Calculated properties

EtI adsorbed on amorphous SiO2 with 4.1 F per nm² (coverage 0.69 per nm², intact) was studied in RPBE-D3//r²SCAN+rVV10 (remark: not checked against measurements; one small patch, and a learned potential made the glass; the surface is metastable, as it has a lower form), where its adsorption energy (negative if bound) equals -0.46 eV.
The V<sub>Zn</sub>-V<sub>O</sub> complex in InGaZnO<sub>4</sub> (IGZO) (#10) (ordered cations, at the O site with nearest neighbours 2 Ga + 2 Zn (d<sub>avg</sub> = 1.99 Å), spin moment 1 μB in the +1 charge state and 0 μB in the 0 charge state) was studied in r2SCAN (remark: one charge is never the lowest (negative U); such barriers missed their lab check, and real ones can be far lower), where its electron capture barrier E<sub>b</sub> (classical, CCD, initial charge state q = +1) equals 0.96 eV.
Within DLPNO-CCSD(T)/CBS//B3LYP-D4 plus ωB97M-V/SMD solvation, the aqueous cleavage of the Si-N bond of SiF3-NHSiH3 (a cluster model of silicon nitride) by HF2⁻ (no further explicit waters, etchant at 1 mol/L, associative path) (remark: this method missed its lab check; with so few waters the separated reactants lie too high, so the etchant seems too reactive; ωB97M-V's Si-N barriers are far below those from measured etch rates) is found to have a ΔG‡ at 25 °C (maximum rise in G from the reactants or any prior minimum) of 45.7 kJ/mol and a log10 of the pseudo-first-order Eyring rate constant per bond in s⁻¹ at 25 °C and 1 mol/L etchant of 4.8.
An O atom (bonded to 4 In at 2.13 to 2.31 Å) in amorphous oxide of In and Ga in the atomic ratio 3:1 (sample 3, generated by quenching, no defect introduced) was studied in LAK on r²SCAN geometries (remark: such values missed their lab check; a learned potential made the glass), where its NQCC C_Q for ¹⁷O equals 2.55 MHz.
Within rev-vdW-DF2, Pt(MeCp)(CH3)2 adsorbed on Si-terminated PtSi(011) (axes b < a < c) is found to have a net Bader charge of the adsorbate of -1.11 e, a change in work function due to adsorption of one adsorbate per 1.58 nm² of -0.58 eV and an upper end of the adsorbate's harmonic vibrational spectrum of 3081 cm^-1.
Within r²SCAN molecular dynamics, a recoiling As atom in GaAs (F-43m) (bonded to 4 Ga, 144-atom cell at 0 K, kicked along [0.17 -1 0.01], 48° from pointing at a bonded neighbour, on a line that passes 1.6 Å from the Ga atom 4.4 Å ahead, one trajectory after a recoil of 15.7 eV) is found to have a distance between the recoiling atom and its original site 680.5 fs into the recoil of 4.48 Å.
a vacuum-separated HfO<sub>2</sub> (111) slab containing 3 cation layers and constructed from the monoclinic structure (space group P21/c) (before adsorption) was studied in HSE06 on r²SCAN+rVV10 geometries (remark: not checked against measurements; the k-mesh can miss a band edge), where its electron affinity (EA) based on the bulk conduction band edge, averaged over the top and bottom surfaces equals 2.42 eV.
Within binary-encounter-Bethe (BEB) theory on Hartree-Fock orbitals with an ωB97M-V threshold, gaseous GeH2(vinyl) (name: dihydrido(vinyl)germanium) (remark: not checked against measurements) is found to have an electron-impact TICS at 8 eV of 0.0318 Å², an electron-impact TICS at 10 eV of 0.394 Å², an electron-impact TICS at 12 eV of 0.838 Å², an electron-impact TICS at 15 eV of 2.09 Å², an electron-impact TICS at 20 eV of 4.16 Å² and an electron-impact TICS at 30 eV of 7.04 Å².
Within r2SCAN, an O vacancy (charge +1; the missing O was bonded to 1 Ga and 3 Zn; nearest metals Zn at 1.6 Å, Zn at 1.9 Å, Zn at 2.2 Å, Ga at 3.2 Å and Zn at 3.2 Å) in amorphous Ga-Zn oxide (Ga:Zn = 1:2) (remark: not checked against measurements; a learned potential made the glass; this form is never the stable one in HSE06) is found to have an In, Ga and H hyperfine-induced ESR width (SD of the full spectrum about its centre) of 3.2 mT, an overall ESR hyperfine broadening from In, Ga and H nuclei (standard deviation σ, single dominant nucleus excluded) of 1.4 mT and a normalized participation ratio of the spin density (~160-atom cell) of 0.064.
The Fe<sub>i</sub>-Sn<sub>Si</sub> complex in Si (silicon) (charge +1, spin 3/2, about C2v symmetry, nucleus: Si with 4 Si at 2.34 to 2.41 Å and 1 Fe at 2.77 Å, 2.77 Å from the atom with the most spin, mean of 4 alike) was studied in HSE06 (remark: the isotropic part lacks core polarization), where its ²⁹Si Fermi contact term equals -5.09 MHz and its A<sub>dip</sub>(²⁹Si) (A∥ = A<sub>iso</sub> + 2A_dip) equals -0.33 MHz.
Within r²SCAN-D4//ωB97X-D3(BJ), the gas-phase abstraction Ru(cymene)(tmm) + OH → Ru(cyclo[C(CH(CH2)(CH3))CHCHC(CH3)CHCH])(tmm) + H2O (cymene: p-cymene, tmm: trimethylenemethane) (remark: the same calculation in ωB97M-V missed its lab check on transition metals' reaction enthalpies) is found to have a ΔH<sub>r</sub>(T = 298 K) of -76.2 kJ/mol.
Within HSE06, F on C's site next to a vacancy of C in 4H-SiC (P63mc) (4H polytype, charge 0, spin 1/2, on the quasi-cubic site of C and the quasi-cubic site of C, about C1 symmetry, nucleus: Si with 4 C at 1.88 to 1.92 Å, 3.11 Å from the atom with the most spin) (remark: the isotropic part lacks core polarization) is found to have a ²⁹Si Fermi contact term of -59.3 MHz and an A<sub>dip</sub>(²⁹Si) (A∥ = A<sub>iso</sub> + 2A_dip) of -1.58 MHz.